Relaxed structures from a DFT study of a Si dangling bond (backed by three Si, a centre of the Pb family) near the interface of SiO2 on Si0.75Ge0.25(110) strained to Si

They can include metastable forms and reference structures, such as a clean host or a free molecule. Learned potentials proposed many of the starting structures, and made any amorphous part.

A reaction's end (Ge24H7O73Si128, charge -1), relaxed in r2SCAN:
232
Lattice="10.8886 0 0 0 11.5491 0 -0.1192 0.8476 31.2664" pbc="T T T"
Si 1.629 4.278 0.487
Si 1.504 0.371 0.624
Si 7.974 6.067 0.648
Si 3.058 6.339 0.619
Si 7.932 2.16 0.653
Si 1.371 7.928 0.679
Si 2.668 9.893 0.708
Si 2.882 2.277 0.756
Si 6.676 4.134 0.85
H 3.94 7.638 0.763
Si 6.707 8.012 0.817
Si 8.052 9.928 0.814
Si 6.625 0.214 0.869
Si 0.081 4.158 2.407
Si -0.002 0.329 2.503
Si 9.52 2.248 2.454
Si 9.498 6.015 2.482
Ge 10.847 7.974 2.599
Si 9.517 9.958 2.635
Si 3.965 9.885 2.679
Si 5.318 0.237 2.784
Si 4.029 2.176 2.773
Ge 5.38 4.12 2.823
Si 3.982 6.029 2.76
Ge 5.362 7.964 2.769
Si 1.23 0.276 4.541
Si 8.157 2.212 4.458
Si 1.266 4.162 4.488
Si 8.183 6.052 4.495
Si 6.768 0.31 4.614
Ge 2.602 2.207 4.638
Si 2.65 6.035 4.65
Si 1.284 7.943 4.614
Si 6.812 7.966 4.644
Ge 2.632 9.903 4.631
Ge 8.162 9.929 4.612
Si 6.843 4.136 4.664
Si 10.843 0.252 6.509
Ge 9.453 2.172 6.48
Ge 10.853 4.152 6.492
Si 4.069 6.053 6.529
Si 9.484 6.093 6.463
Si 5.441 0.27 6.557
Ge 4.058 2.216 6.59
Si 5.455 4.15 6.559
Si 5.429 7.979 6.556
Si 10.85 7.986 6.552
Si 4.071 9.904 6.556
Si 9.502 9.899 6.58
Ge 8.112 6.068 8.421
Ge 1.337 0.273 8.471
Si 6.777 0.271 8.487
Si 2.69 2.229 8.534
Si 8.113 2.193 8.467
Si 1.322 4.115 8.479
Si 6.763 4.107 8.494
Ge 2.708 6.057 8.493
Si 1.325 8.002 8.481
Si 6.736 8.012 8.517
Si 2.73 9.879 8.499
Si 8.135 9.905 8.497
Si 9.479 2.192 10.393
Si -0.022 4.092 10.41
Si 4.066 6.09 10.444
Ge 9.531 6.067 10.398
Si 0.007 8.025 10.435
Si 9.502 9.906 10.415
Ge 5.395 11.82 10.445
Si 10.846 11.825 10.437
Si 4.002 2.208 10.467
Ge 5.408 4.13 10.463
Si 5.422 7.992 10.477
Si 4.025 9.866 10.469
Si 8.126 2.196 12.324
Si 2.671 2.193 12.399
Si 1.309 4.107 12.355
Si 6.774 4.099 12.418
Ge 2.669 6.069 12.366
Ge 8.129 6.058 12.389
Si 1.298 8.024 12.413
Si 6.736 7.997 12.435
Si 2.7 9.904 12.42
Ge 8.154 9.904 12.39
Si 1.336 11.81 12.36
Si 6.766 11.839 12.402
Si 4.049 2.176 14.309
Ge 9.513 2.221 14.256
Si 5.42 4.077 14.339
Si 0.003 4.156 14.303
Ge 4.092 6.07 14.344
Si 9.521 6.067 14.316
Si 5.412 11.83 14.326
Si -0.036 7.984 14.362
Si 5.42 8.036 14.397
Si 4.025 9.923 14.392
Si 9.478 9.87 14.38
Ge 0.011 11.785 14.351
Si 1.45 4.103 16.164
Ge 8.074 6.056 16.211
Si 2.773 2.172 16.269
Ge 8.197 2.197 16.277
Si 6.733 4.093 16.278
Si 2.724 6.038 16.279
Si 8.074 9.912 16.269
Si 6.75 11.831 16.259
Si 1.349 11.851 16.339
Ge 1.3 7.975 16.372
Si 6.687 8.021 16.391
Si 2.708 9.924 16.383
Si 0.185 4.198 18.082
Si 9.51 5.942 18.07
Si 4.107 2.18 18.222
Si 9.661 2.328 18.186
Si 5.437 4.11 18.25
Si 4.029 5.993 18.219
Si 9.409 9.975 18.177
Si 5.45 11.799 18.217
Si 10.659 7.977 18.262
Si -0.035 11.815 18.265
Si 5.292 7.946 18.37
Si 4.002 9.973 18.385
H 3.184 2.159 19.398
O 8.62 2.75 19.397
O 8.597 5.503 19.38
O 1.041 4.343 19.503
O 6.435 11.742 19.54
O 6.379 4.108 19.613
O 3.098 5.998 19.578
O 8.534 10.121 19.574
O 0.854 11.586 19.634
O 6.121 7.68 19.793
O 3.127 10.273 19.765
Si 7.959 4.125 19.954
Si 1.907 5.346 20.445
Si 0.272 7.932 20.543
Si 7.428 10.876 20.473
Si 1.775 10.653 20.589
O 1.002 6.554 21.024
O 1.077 9.26 21.014
H 9.838 7.971 21.195
Si 6.127 8.194 21.324
O 6.655 9.724 21.307
O 8.269 4.116 21.513
O 8.084 11.915 21.521
O 2.504 4.52 21.685
O 4.642 8.214 21.986
O 1.98 11.475 21.953
O 7.01 7.218 22.29
O 3.11 2.113 22.602
O 4.96 3.996 22.59
Si 3.364 3.703 22.756
Si 7.705 0.845 23.021
O 6.613 2.027 23.032
Si 8.734 4.601 22.963
O 9.202 6.16 23.011
Si 2.096 0.987 23.165
O 9.974 3.718 23.468
Si 8.122 7.28 23.489
O 0.715 1.693 23.629
Si 6.088 3.431 23.625
Si 4.462 8.339 23.595
O 8.439 8.874 23.653
O 9.04 1.277 23.793
O 7.375 4.391 23.842
O 7.02 11.164 23.778
O 3.234 9.301 23.961
Si 10.224 2.29 24.196
O 4.125 6.866 24.199
O 5.849 8.912 24.223
O 2.935 4.072 24.281
Si 7.246 9.714 24.409
O 2.685 11.779 24.471
O 0.793 10.06 24.784
H 0.366 9.206 24.882
Si 2.388 10.259 24.961
O 5.339 3.293 25.063
O 7.857 6.855 25.051
Si 3.89 3.821 25.58
Si 3.638 6.732 25.747
O 10.157 2.527 25.801
O 2.045 7.039 25.858
O 7.608 9.934 25.966
O 10.335 7.155 26.078
O 9.107 4.871 26.311
O 4.004 5.263 26.318
Si 8.86 6.47 26.274
H 6.74 0.751 26.424
O 3.25 2.701 26.529
O 4.434 7.89 26.529
O 2.845 10.002 26.495
Si 0.831 7.043 26.928
Si 9.489 3.438 26.969
Si 6.782 10.94 26.959
O 5.293 10.365 27.084
Si 4.104 9.309 27.247
O 8.151 2.789 27.623
O 8.235 7.027 27.644
O 1.382 1.297 27.803
O 0.93 5.714 27.803
O 0.97 8.277 27.945
Si 2.654 2.275 27.963
O 10.489 3.599 28.231
O 7.455 10.935 28.425
O 9.855 12.055 28.558
O 2.186 3.617 28.737
O 9.638 9.459 28.683
O 3.762 1.487 28.841
Si 0.82 4.479 28.825
O 3.926 8.919 28.799
O 7.442 4.939 28.907
O 5.951 7.104 28.945
Si 7.473 3.342 28.995
Si 7.465 6.539 28.976
Si 0.531 12.129 28.977
O 5.942 2.848 29.069
Si 0.298 9.186 29.085
O 1.078 10.609 29.132
Si 8.904 10.846 29.092
Si 4.817 7.943 29.762
Si 4.812 2.076 29.924
O 8.307 2.894 30.322
O 0.591 4.946 30.347
O 8.307 6.978 30.299
O 0.658 1.35 30.394
O 3.795 6.878 30.446
O 0.353 8.547 30.562
O 5.686 8.937 30.707
O 8.826 10.92 30.697
O 5.534 0.916 30.785
H 3.503 10.739 30.839
O 4.01 3.06 30.917
H 5.598 5.037 30.985

A reaction's end (Ge24H7O73Si128, charge -1), relaxed in r2SCAN:
232
Lattice="10.8886 0 0 0 11.5491 0 -0.1192 0.8476 31.2664" pbc="T T T"
Si 2.932 9.911 0.525
Si 1.576 0.257 0.645
Si 1.485 4.123 0.593
Si 1.553 8.023 0.648
Si 7.971 2.193 0.692
Si 2.841 6.068 0.704
Si 7.984 6.133 0.662
Si 2.87 2.229 0.815
Si 8.036 9.974 0.816
Si 6.635 0.291 0.915
Si 6.725 4.172 0.856
Si 6.687 8.058 0.85
Si 0.028 0.317 2.492
Si 9.524 2.219 2.497
Si 0.008 4.154 2.493
Si 9.506 6.067 2.491
Ge 0.037 7.984 2.534
Si 3.915 9.935 2.632
Si 9.541 9.948 2.613
Si 4.03 6.069 2.723
Si 5.314 0.247 2.812
Si 4.053 2.208 2.805
Ge 5.411 4.15 2.817
Ge 5.354 8.048 2.793
Si 1.238 0.277 4.542
Si 8.15 2.214 4.476
Si 1.291 4.186 4.507
Si 8.189 6.075 4.501
Si 6.773 0.307 4.626
Si 2.665 6.078 4.61
Si 1.297 7.98 4.597
Ge 2.663 9.924 4.638
Ge 8.181 9.925 4.596
Ge 2.606 2.216 4.653
Si 6.855 4.154 4.671
Si 6.808 7.975 4.659
Si 10.848 0.262 6.507
Ge 9.462 2.185 6.486
Ge 10.86 4.17 6.501
Si 4.078 6.066 6.509
Si 9.492 6.111 6.469
Si -0.025 7.998 6.542
Si 5.452 0.273 6.572
Ge 4.069 2.223 6.596
Si 5.46 4.163 6.559
Si 5.43 7.995 6.57
Si 4.073 9.917 6.578
Si 9.508 9.907 6.576
Ge 8.119 6.078 8.426
Ge 1.34 0.279 8.472
Si 6.787 0.281 8.497
Si 2.696 2.234 8.537
Si 8.122 2.205 8.473
Si 1.329 4.122 8.484
Si 6.769 4.118 8.494
Ge 2.711 6.066 8.475
Si 1.331 8.011 8.476
Si 6.744 8.022 8.524
Si 2.736 9.887 8.513
Si 8.143 9.913 8.497
Si -0.037 0.283 10.439
Si 9.485 2.199 10.397
Si -0.016 4.098 10.413
Si 4.071 6.097 10.431
Ge 9.538 6.074 10.402
Si 0.013 8.031 10.433
Si 9.509 9.912 10.414
Si 4.006 2.213 10.471
Ge 5.412 4.136 10.461
Si 5.425 8 10.48
Si 4.028 9.874 10.482
Ge 5.4 11.826 10.451
Si 8.129 2.2 12.325
Si 2.675 2.196 12.401
Si 1.314 4.11 12.355
Si 6.777 4.103 12.416
Ge 2.673 6.074 12.353
Ge 8.132 6.062 12.39
Si 1.303 8.029 12.41
Si 6.74 8.001 12.436
Si 2.704 9.909 12.43
Ge 8.159 9.908 12.387
Si 1.339 11.814 12.363
Si 6.77 11.843 12.407
Si 4.052 2.176 14.311
Ge 9.515 2.222 14.257
Si 5.422 4.078 14.335
Si 0.004 4.157 14.301
Ge 4.096 6.072 14.331
Si 9.524 6.069 14.317
Si 5.416 11.83 14.331
Si -0.032 7.986 14.359
Si 5.422 8.039 14.396
Si 4.027 9.926 14.401
Si 9.482 9.871 14.375
Ge 0.013 11.787 14.353
Si 1.453 4.1 16.157
Ge 8.071 6.057 16.208
Si 2.777 2.169 16.271
Ge 8.196 2.196 16.275
Si 6.732 4.094 16.274
Si 2.725 6.036 16.264
Si 8.077 9.911 16.262
Si 6.751 11.829 16.264
Si 1.35 11.85 16.344
Ge 1.306 7.974 16.366
Si 6.687 8.024 16.39
Si 2.711 9.925 16.392
Si 0.181 4.191 18.069
Si 9.511 5.936 18.063
Si 4.111 2.18 18.226
Si 9.66 2.322 18.183
Si 5.436 4.112 18.244
Si 4.027 5.995 18.202
Si 9.414 9.964 18.167
Si 5.455 11.797 18.227
Si 10.665 7.967 18.253
Si -0.035 11.809 18.269
Si 5.287 7.946 18.367
Si 3.999 9.976 18.398
H 3.188 2.169 19.402
O 8.619 2.748 19.393
O 8.606 5.501 19.379
O 1.038 4.334 19.488
O 6.444 11.733 19.547
O 6.381 4.113 19.605
O 3.083 6.007 19.553
O 8.529 10.091 19.558
O 0.849 11.58 19.642
O 6.108 7.662 19.791
O 3.125 10.277 19.779
Si 7.96 4.124 19.948
Si 1.904 5.34 20.425
Si 0.268 7.916 20.536
Si 7.436 10.851 20.467
Si 1.765 10.643 20.599
O 0.997 6.538 21.019
O 1.073 9.243 21.008
H 9.833 7.953 21.186
Si 6.118 8.177 21.32
O 6.657 9.704 21.3
O 8.261 4.11 21.509
O 8.116 11.876 21.515
O 2.519 4.507 21.65
O 4.636 8.213 21.988
O 1.947 11.45 21.975
O 6.994 7.19 22.282
O 3.09 2.092 22.57
O 4.966 3.958 22.557
Si 3.367 3.678 22.718
Si 7.719 0.813 23.008
O 6.632 1.999 22.989
Si 8.727 4.579 22.963
O 9.191 6.137 23.02
Si 2.092 0.972 23.176
O 9.967 3.69 23.459
Si 8.108 7.258 23.48
Si 6.09 3.39 23.593
Si 4.452 8.321 23.598
O 8.432 8.851 23.622
O 0.72 1.677 23.676
O 9.043 1.245 23.8
O 7.368 4.357 23.841
O 7.009 11.14 23.756
O 3.23 9.287 23.975
Si 10.214 2.273 24.21
O 2.938 4.051 24.241
O 4.076 6.84 24.164
O 5.843 8.886 24.233
Si 7.247 9.691 24.388
O 2.724 11.778 24.472
O 0.825 10.094 24.85
O 5.329 3.221 25.021
O 7.824 6.852 25.043
H 0.373 9.258 24.983
Si 2.426 10.267 24.989
Si 3.89 3.775 25.535
Si 3.593 6.659 25.709
O 10.11 2.541 25.809
O 1.992 6.909 25.863
O 7.666 9.922 25.93
O 10.284 7.185 26.094
O 9.072 4.898 26.34
O 4.022 5.209 26.275
Si 8.81 6.496 26.288
H 6.624 12.204 26.447
O 3.222 2.69 26.496
O 4.391 7.798 26.503
O 2.928 10.005 26.509
Si 0.786 7.065 26.932
Si 9.453 3.455 26.98
Si 6.807 10.849 26.968
O 5.398 10.122 27.147
Si 4.11 9.193 27.267
O 8.145 7.079 27.636
O 8.121 2.81 27.651
O 1.378 1.39 27.831
O 1.012 8.372 27.834
Si 2.642 2.374 27.962
O 0.771 5.841 27.954
O 10.468 3.61 28.232
O 7.519 10.902 28.411
O 9.885 12.075 28.586
O 2.168 3.752 28.673
O 9.717 9.47 28.739
O 3.851 8.724 28.792
O 3.767 1.659 28.863
Si 0.757 4.518 28.858
Si 7.493 3.389 29.038
O 7.593 4.985 28.986
Si 7.478 6.579 29.022
Si 0.564 12.171 28.994
O 5.925 3.032 29.104
O 5.925 7.044 29.081
Si 0.404 9.233 29.051
O 1.154 10.665 29.064
Si 8.954 10.851 29.111
H 4.912 11.016 29.189
H 4.366 10.904 29.672
Si 4.772 7.901 29.85
Si 4.804 2.241 29.956
O 8.326 7.092 30.315
O 0.691 1.337 30.437
O 8.308 2.872 30.351
O 0.524 4.874 30.414
O 0.572 8.572 30.509
O 3.788 6.926 30.687
O 8.823 10.943 30.709
O 5.566 1.121 30.824
O 5.548 8.931 30.818
O 3.961 3.2 30.943
H 5.645 5.05 30.996

A reaction's end (Ge24H7O73Si128, charge -1), relaxed in r2SCAN:
232
Lattice="10.8886 0 0 0 11.5491 0 -0.1192 0.8476 31.2664" pbc="T T T"
Si 1.486 0.309 0.624
Si 7.962 2.184 0.592
Si 1.505 4.074 0.551
Si 7.945 6.052 0.623
Si 1.39 7.845 0.604
Si 2.627 9.809 0.641
Si 2.844 6.026 0.667
Si 6.711 0.238 0.794
Si 2.906 2.18 0.774
Si 6.656 4.121 0.843
Si 6.706 8.029 0.831
Si 8.087 9.91 0.799
Si -0.006 0.298 2.502
Si 9.474 2.191 2.457
Si 0.011 4.101 2.457
Si 9.475 6.005 2.461
Ge 0.004 7.924 2.57
Si 9.539 9.907 2.618
Si 3.999 6.075 2.705
Si 3.727 9.594 2.664
H 4.609 10.918 2.658
Si 5.683 0.645 2.795
Si 4.047 2.246 2.788
Ge 5.38 4.168 2.811
Ge 5.404 7.968 2.789
Si 1.225 0.267 4.532
Si 8.19 2.201 4.482
Si 1.29 4.148 4.491
Si 8.183 6.027 4.501
Ge 2.616 2.18 4.644
Si 2.658 6.04 4.608
Si 1.256 7.904 4.631
Ge 8.194 9.878 4.604
Si 6.864 0.299 4.702
Si 6.849 4.113 4.653
Si 6.817 7.936 4.674
Ge 2.578 9.864 4.677
Si 10.847 0.257 6.512
Ge 9.49 2.211 6.507
Ge 0.014 4.175 6.511
Si 4.08 6.035 6.501
Si 9.473 6.075 6.473
Si 5.459 0.245 6.58
Ge 4.084 2.204 6.592
Si 5.478 4.143 6.555
Si 5.43 7.967 6.573
Si 10.838 7.956 6.575
Si 4.082 9.896 6.559
Si 9.524 9.891 6.587
Ge 8.109 6.053 8.426
Ge 1.346 0.273 8.466
Si 6.799 0.272 8.501
Si 2.706 2.222 8.535
Si 8.133 2.193 8.488
Si 1.358 4.121 8.485
Si 6.773 4.096 8.498
Ge 2.732 6.059 8.482
Si 1.341 7.997 8.482
Si 6.753 8.013 8.523
Si 2.735 9.877 8.498
Si 8.147 9.902 8.498
Si 9.496 2.192 10.399
Si 0 4.088 10.408
Si 4.09 6.097 10.439
Ge 9.55 6.066 10.394
Si 0.026 8.024 10.434
Si 9.522 9.905 10.411
Si -0.026 11.825 10.437
Si 4.013 2.206 10.467
Ge 5.419 4.127 10.464
Si 5.44 7.996 10.481
Si 4.04 9.867 10.462
Ge 5.412 11.822 10.451
Si 8.145 2.2 12.326
Si 2.683 2.195 12.398
Si 1.325 4.111 12.353
Si 6.793 4.103 12.413
Ge 2.685 6.072 12.357
Ge 8.145 6.06 12.387
Si 1.313 8.025 12.407
Si 6.756 8.001 12.433
Si 2.713 9.905 12.413
Ge 8.173 9.908 12.386
Si 1.351 11.813 12.357
Si 6.786 11.844 12.402
Si 4.066 2.182 14.306
Ge 9.529 2.23 14.262
Si 5.437 4.082 14.331
Si 0.02 4.163 14.301
Ge 4.112 6.077 14.332
Si 9.538 6.073 14.311
Si 5.429 11.836 14.324
Si -0.019 7.989 14.357
Si 5.437 8.045 14.393
Si 4.041 9.931 14.385
Si 9.497 9.876 14.375
Ge 0.026 11.792 14.35
Si 1.467 4.11 16.158
Ge 8.09 6.064 16.206
Si 2.787 2.178 16.265
Ge 8.21 2.202 16.283
Si 6.75 4.101 16.268
Si 2.74 6.045 16.269
Si 8.09 9.918 16.263
Si 6.765 11.836 16.257
Si 1.361 11.859 16.339
Ge 1.317 7.983 16.366
Si 6.703 8.029 16.389
Si 2.721 9.934 16.376
Si 0.2 4.202 18.075
Si 9.528 5.948 18.062
Si 4.121 2.189 18.216
Si 9.675 2.334 18.188
Si 5.452 4.118 18.235
Si 4.042 5.999 18.208
Si 9.419 9.977 18.173
Si 5.46 11.806 18.211
Si 10.677 7.983 18.255
Si -0.025 11.82 18.265
Si 5.299 7.953 18.363
Si 4.012 9.981 18.377
H 3.204 2.179 19.397
O 8.647 2.763 19.411
O 8.617 5.515 19.378
O 1.054 4.346 19.5
O 6.441 11.746 19.54
O 6.396 4.116 19.598
O 3.117 5.997 19.574
O 8.532 10.108 19.567
O 0.862 11.591 19.639
O 6.108 7.682 19.801
O 3.138 10.275 19.761
Si 7.972 4.139 19.945
Si 1.922 5.349 20.437
Si 0.288 7.933 20.535
Si 7.43 10.869 20.464
Si 1.785 10.653 20.583
O 1.021 6.558 21.022
O 1.089 9.261 21.016
H 9.857 7.968 21.193
Si 6.114 8.202 21.326
O 6.649 9.729 21.311
O 8.253 4.144 21.513
O 8.094 11.9 21.517
O 2.517 4.524 21.683
O 4.633 8.227 22.002
O 1.993 11.47 21.954
O 6.993 7.227 22.299
O 3.127 2.112 22.593
O 4.973 4.002 22.592
Si 3.377 3.703 22.746
Si 7.714 0.843 23.009
O 6.622 2.026 23.014
Si 8.736 4.611 22.959
O 9.194 6.172 23.027
Si 2.11 0.989 23.156
O 9.988 3.728 23.444
Si 8.106 7.287 23.492
O 0.731 1.7 23.624
Si 6.101 3.425 23.618
Si 4.45 8.344 23.609
O 8.423 8.881 23.671
O 9.052 1.283 23.771
O 7.027 11.178 23.791
O 7.391 4.378 23.855
O 3.205 9.284 23.982
Si 10.233 2.299 24.169
O 4.13 6.867 24.216
O 2.945 4.061 24.277
O 5.822 8.937 24.25
Si 7.231 9.725 24.421
O 2.7 11.785 24.468
O 0.786 10.096 24.814
H 0.352 9.244 24.882
O 7.82 6.859 25.049
Si 2.386 10.274 24.97
O 5.35 3.272 25.056
Si 3.901 3.799 25.57
Si 3.612 6.699 25.748
O 10.147 2.542 25.775
O 2.007 6.95 25.835
O 7.587 9.94 25.983
O 10.294 7.161 26.103
O 9.087 4.89 26.319
O 4.009 5.236 26.319
Si 8.813 6.484 26.279
H 6.651 0.721 26.482
O 3.264 2.678 26.524
O 2.853 10.026 26.505
O 4.362 7.853 26.581
Si 9.475 3.445 26.941
Si 0.807 7.033 26.916
Si 6.754 10.908 27.003
O 5.296 10.28 27.191
Si 4.057 9.278 27.288
O 8.134 2.81 27.598
O 8.147 7.049 27.631
O 1.381 1.293 27.8
O 0.882 5.765 27.887
O 1.004 8.32 27.856
Si 2.654 2.271 27.955
O 10.49 3.589 28.194
O 7.463 10.913 28.455
O 9.857 12.041 28.549
O 9.659 9.437 28.645
O 2.181 3.629 28.707
O 3.75 1.477 28.845
Si 0.8 4.463 28.823
O 7.266 4.963 28.819
O 3.827 8.896 28.844
Si 7.455 3.377 28.963
Si 7.392 6.552 28.969
O 5.905 7.193 29.05
Si 0.322 9.168 29.036
Si 0.531 12.122 28.97
O 5.973 2.766 29.098
O 1.079 10.601 29.143
Si 8.927 10.816 29.083
Si 4.746 8.002 29.849
Si 4.806 2.04 29.936
O 8.377 3.056 30.265
O 8.29 6.929 30.274
O 0.658 1.34 30.39
O 0.555 4.856 30.368
O 0.397 8.445 30.475
O 3.771 6.977 30.639
O 8.886 10.86 30.691
O 5.473 0.873 30.834
H 3.531 10.696 30.838
O 4 3.054 30.903
O 5.493 9.011 30.861
H 5.586 5.034 30.972

A reaction's end (Ge24H7O73Si128, charge -1), relaxed in r2SCAN:
232
Lattice="10.8886 0 0 0 11.5491 0 -0.1192 0.8476 31.2664" pbc="T T T"
H 4.869 9.907 0.382
Si 1.541 0.256 0.629
Si 1.508 4.095 0.566
Si 2.838 9.881 0.565
Si 7.955 2.162 0.658
Si 2.846 6.049 0.684
Si 7.988 6.093 0.667
Si 1.51 7.972 0.659
H 5.583 9.925 0.728
Si 2.887 2.19 0.781
Si 6.721 4.14 0.844
Si 8.098 9.941 0.813
Si 6.654 0.231 0.853
Si 6.727 8.033 0.855
Si 0.027 0.309 2.495
Si 9.514 2.204 2.472
Si 0.026 4.119 2.474
Si 9.514 6.023 2.487
Ge 0.033 7.943 2.563
Si 9.571 9.925 2.623
Si 4.032 6.05 2.707
Si 3.874 9.916 2.679
Si 5.311 0.221 2.761
Si 4.053 2.183 2.785
Ge 5.408 4.126 2.803
Ge 5.346 8.035 2.778
Si 1.23 0.274 4.544
Si 8.144 2.192 4.458
Si 1.295 4.16 4.496
Si 8.184 6.048 4.488
Si 6.764 0.285 4.59
Ge 2.615 2.197 4.643
Si 2.67 6.051 4.601
Si 1.296 7.946 4.612
Si 6.805 7.954 4.642
Ge 8.18 9.907 4.584
Si 6.848 4.128 4.661
Ge 2.632 9.908 4.665
Si 10.838 0.251 6.505
Ge 9.451 2.172 6.474
Ge 10.857 4.153 6.487
Si 4.08 6.047 6.502
Si 9.483 6.092 6.459
Si 10.853 7.979 6.546
Si 5.454 0.255 6.551
Ge 4.072 2.205 6.589
Si 5.461 4.145 6.555
Si 5.431 7.977 6.559
Si 4.073 9.901 6.577
Si 9.501 9.892 6.568
Ge 8.116 6.064 8.42
Ge 1.335 0.268 8.467
Si 6.786 0.268 8.482
Si 2.694 2.221 8.528
Si 8.118 2.194 8.466
Si 1.325 4.109 8.473
Si 6.767 4.105 8.491
Ge 2.709 6.053 8.467
Si 1.327 7.998 8.475
Si 6.742 8.009 8.517
Si 2.731 9.874 8.511
Si 8.141 9.9 8.492
Si 9.483 2.191 10.391
Si -0.017 4.089 10.406
Si 4.068 6.089 10.425
Ge 9.536 6.064 10.395
Si 0.011 8.021 10.432
Si 9.507 9.903 10.41
Si -0.039 11.823 10.436
Ge 5.4 11.818 10.439
Si 4.003 2.205 10.463
Ge 5.409 4.128 10.456
Si 5.423 7.99 10.474
Si 4.028 9.866 10.476
Si 8.128 2.195 12.321
Si 1.313 4.104 12.35
Si 2.675 2.19 12.395
Si 6.776 4.097 12.412
Ge 2.672 6.068 12.35
Ge 8.131 6.055 12.384
Si 1.302 8.023 12.409
Si 6.738 7.994 12.433
Si 2.703 9.903 12.425
Ge 8.157 9.902 12.384
Si 1.338 11.808 12.359
Si 6.769 11.837 12.397
Si 4.052 2.174 14.306
Ge 9.515 2.219 14.254
Si 5.422 4.075 14.333
Si 0.004 4.154 14.297
Ge 4.095 6.069 14.33
Si 9.524 6.065 14.311
Si 5.416 11.828 14.323
Si -0.033 7.983 14.358
Si 5.422 8.036 14.395
Si 4.027 9.922 14.395
Si 9.48 9.868 14.374
Ge 0.012 11.783 14.35
Si 1.452 4.1 16.156
Ge 8.074 6.056 16.204
Si 2.774 2.169 16.266
Ge 8.197 2.195 16.274
Si 6.734 4.093 16.272
Si 2.726 6.036 16.266
Si 8.077 9.91 16.264
Si 1.348 11.85 16.342
Si 6.752 11.828 16.257
Ge 1.303 7.974 16.367
Si 6.688 8.021 16.391
Si 2.709 9.924 16.386
Si 0.182 4.194 18.071
Si 9.512 5.941 18.061
Si 4.109 2.18 18.219
Si 9.66 2.325 18.185
Si 5.437 4.111 18.243
Si 4.028 5.994 18.206
Si 9.409 9.969 18.174
Si 5.453 11.799 18.216
Si 10.664 7.973 18.258
Si -0.037 11.812 18.269
Si 5.288 7.947 18.372
Si 4.001 9.977 18.389
H 3.187 2.165 19.395
O 8.621 2.754 19.396
O 8.597 5.507 19.37
O 1.038 4.339 19.492
O 6.44 11.741 19.538
O 6.379 4.11 19.606
O 3.089 6.001 19.56
O 8.524 10.101 19.566
O 0.851 11.584 19.64
O 6.101 7.674 19.803
O 3.129 10.281 19.77
Si 7.959 4.13 19.947
Si 1.905 5.341 20.431
Si 0.276 7.926 20.541
Si 7.427 10.865 20.468
Si 1.774 10.652 20.595
O 1.002 6.545 21.02
O 1.082 9.253 21.012
H 9.842 7.968 21.193
Si 6.107 8.197 21.33
O 6.644 9.724 21.307
O 8.266 4.131 21.507
O 8.097 11.895 21.516
O 2.513 4.507 21.66
O 4.623 8.23 21.994
O 1.97 11.471 21.964
O 6.985 7.221 22.302
O 3.118 2.106 22.6
O 4.969 3.99 22.568
Si 3.373 3.697 22.735
Si 7.716 0.842 23.009
O 6.627 2.026 22.998
Si 8.733 4.61 22.958
O 9.189 6.171 23.013
Si 2.101 0.986 23.174
O 9.98 3.728 23.453
Si 8.105 7.285 23.494
O 0.726 1.704 23.643
Si 6.095 3.422 23.603
Si 4.441 8.347 23.604
O 8.416 8.881 23.657
O 9.052 1.283 23.774
O 7.378 4.384 23.84
O 7.023 11.178 23.786
O 3.201 9.291 23.98
Si 10.226 2.302 24.188
O 4.112 6.867 24.195
O 5.82 8.936 24.234
O 2.946 4.084 24.256
Si 7.227 9.723 24.415
O 2.696 11.78 24.479
O 0.793 10.091 24.853
O 5.339 3.265 25.035
H 0.35 9.25 24.985
Si 2.394 10.269 24.994
O 7.839 6.862 25.054
Si 3.898 3.812 25.552
Si 3.625 6.705 25.739
O 10.134 2.55 25.789
O 2.022 6.959 25.863
O 7.593 9.932 25.973
O 10.308 7.178 26.113
O 9.093 4.9 26.34
O 4.03 5.244 26.301
Si 8.829 6.497 26.295
O 3.231 2.708 26.497
O 4.409 7.858 26.537
O 2.886 10.011 26.518
H 6.676 12.261 26.496
Si 0.816 7.042 26.939
Si 9.472 3.451 26.966
Si 6.781 10.897 27.014
O 5.322 10.275 27.214
Si 4.096 9.257 27.294
O 8.134 2.802 27.62
O 8.157 7.079 27.638
O 1.401 1.329 27.81
O 0.856 5.764 27.894
O 1.028 8.312 27.894
Si 2.666 2.314 27.95
O 10.487 3.581 28.22
O 7.507 10.891 28.451
O 9.889 12.046 28.555
O 2.188 3.665 28.713
O 9.709 9.442 28.708
O 3.806 1.563 28.814
Si 0.792 4.472 28.842
O 3.885 8.807 28.832
O 5.908 3.051 29.029
Si 7.487 3.379 28.999
O 7.609 4.972 28.96
Si 7.461 6.563 29.003
O 5.893 6.99 29.012
Si 0.564 12.138 28.978
Si 0.383 9.197 29.071
O 1.139 10.627 29.092
Si 8.963 10.827 29.105
Si 4.79 7.879 29.821
Si 4.842 2.19 29.889
O 8.288 2.85 30.314
O 8.287 7.077 30.309
O 0.679 1.329 30.41
O 0.545 4.87 30.387
O 0.506 8.542 30.535
O 5.686 1.081 30.684
O 3.779 6.93 30.655
O 8.893 10.909 30.709
O 5.656 8.832 30.774
O 3.994 3.093 30.923
H 5.635 5.043 30.986
